First-principles data

- Mg2Au4Se3S5 (P1): HSE06 mean bond length at the S site for 2-fold coordination 2.367 Å
- Pb3CdSe4 (C2/m), -1.5% biaxial strain in the (010) plane: r2SCAN calculated lowest direct bandgap 1.171 eV
- SrCaN4 (C2), -1% uniaxial strain along [010]: r2SCAN a-axis lattice constant 6.475 Å, cell length b 3.989 Å, lattice parameter c 6.681 Å, mass density 3.636 g cm⁻³, mean nearest-neighbour distance 1.614 Å, smallest first-neighbour distance of calcium 2.308 Å
- γ-CuTi-type TiAg, +3.6% shear strain between [100] and [001]: r2SCAN mean nearest-neighbour distance 2.819 Å, smallest first-neighbour distance of silver 2.869 Å, distance from Ag to its farthest first-shell neighbor 2.971 Å
- 2H-silicon carbide, +3.6% shear strain between [11-20] and [1-100]: DSH calculated lowest direct bandgap 5.148 eV [observed: unstrained SiC (cubic, F-43m): smallest direct gap 6.0 eV (300 K)]
- TiSnS2Se2 (Pm), at 2 GPa: rVV10 lowest q = 0 optical phonon frequency ν_opt (minus sign if imaginary) 62.98 cm^-1
- GaAl2P3 (C222): PBEsol V/N 20.4 Å³ per atom
- Fr4SeS5 (Cm): PBEsol+SOC (remark: doubtful: it includes the strain energy of another functional's geometry) formation energy from the elements -0.79 eV atom⁻¹